Calculated properties

At the r2SCAN level, Hf1 Sc2 Zn3 (P-3m1) shows a plasma frequency ω_p of 3.12 eV, a root mean square (RMS) electron velocity on the Fermi surface of 3.14 ×10⁵ m/s, an interconnect figure of merit ρλ of 18.0 ×10⁻¹⁶ Ω m², a min. plasma freq. of 3.01 eV, a maximum plasma energy ħω_p of 3.33 eV and a product of bulk resistivity and mean free path (ρ_0λ) along the optimal axis of 16.0 ×10⁻¹⁶ Ω m².
At the r2SCAN+rVV10 level, C27H41NO8S (P1) shows a Bader partial charge averaged over C sites of 0.26 e, a Bader partial charge averaged over H sites of 0.05 e, a Bader partial charge averaged over O sites of -1.19 e, a Bader partial charge averaged over N sites of -1.39 e and a Bader partial charge averaged over S sites of 1.76 e.
According to r2SCAN shifted to the HSE06 gap, F5 K1 Si1 (Imm2) has a direct absorption onset at α = 1 μm⁻¹ of 9.91 eV, a theoretical onset–gap separation (E_onset − E_gap) of 0.86 eV, a direct absorption onset at α = 10 μm⁻¹ of 10.89 eV, an absorption coefficient at 589 nm from direct transitions of 0.00 per μm and a limiting efficiency of a 0.5-micrometre-thick solar cell based on the direct absorption spectrum of 0.0 %.
According to r2SCAN, Mo2Co3Rh3 (P-6m2) has a cell volume per atom of 13.0 Å³/atom.